Computed values

Q: What does r2SCAN molecular dynamics give for one impact of a neutral 48 eV Ar atom on graphite(0001) (incident along the normal, aimed at a point 0.1 Å from the middle of the widest gap between the top atoms, on a line that passes 1.32 Å from C at the top and 1.36 Å from C at the top, slab at 0 K, depths below the host's highest atom, negative above it) (remark: one trajectory, not a mean)?
A: The depth of the projectile (at 57 fs) is -0.51 Å, the depth of the projectile (at 74.9 fs) is -1.11 Å, the depth of the projectile (at 86.1 fs) is -1.69 Å, the depth of the projectile (at 96.7 fs) is -2.30 Å and the depth of the projectile (at 107.6 fs) is -2.94 Å.